[LAK on r2SCAN geometries] amorphous-phase Ga₂O₃, O atom (bonded to 3 Ga; 2.98 Å from the defect) at interstitial H (charge -1; as a hydroxyl; nearest metals Ga at 2.5 Å, Ga at 2.5 Å, Ga at 2.7 Å, Ga at 3.2 Å and Ga at 3.2 Å) (remark: such values missed their lab check; a learned potential made the glass; metals trap two of the electrons): quadrupole coupling C_Q of ¹⁷O = 5.19 MHz
[DFT (r2SCAN)] cubic yttrium sesquioxide in Ia3̄, Ni(Y), Y site surrounded by 6 O atoms averaging 2.28 Å away, m_tot(q = -1) = 2 μB, m_tot(q = -2) = 1 μB, q = -1 not in its ground-state configuration (remark: the host also self-traps holes; such energies were too low in their lab check): vertical emission energy if radiative (hole capture at charge -2) = 2.05 eV